Sn2Ge6Se6TeS in Imm2 by r2SCAN meta-GGA (remark: doubtful: the cell and its end members may not have kept one structure) => energy of mixing from SnGe3Se3Te and SnGe3Se3S in the Amm2 structure 4.303 meV/atom